Calculated properties

At the GGA-PBEsol level, the (11-20) facet of InAuSb2 [P3m1] (d_slab = 4.3 Å) shows a mean nearest-neighbor separation of 2.662 Å, a slab thickness between the outermost nuclei of 3.487 Å and a separation of the closest pair of atoms of 2.618 Å.